First-principles data

Q: What does DFT-r2SCAN give for an In atom (bonded to 5 O; 3.48 Å from the defect) at interstitial H (charge -1; as a hydroxyl; nearest metals Ga at 2.5 Å, In at 2.7 Å, Zn at 3.0 Å, In at 3.4 Å and In at 3.5 Å) in InGaZnO4 quenched into the amorphous state at 270 K ps⁻¹ (remark: such values missed their lab check, which had only other elements; a learned potential made the glass; it may ionize in a larger cell; metals trap two of the electrons, and in HSE06 such forms are almost never as stable as charge +1)?
A: The ¹¹⁵In NQCC (C_Q) is 299 MHz and the EFG asymmetry parameter η is 0.42.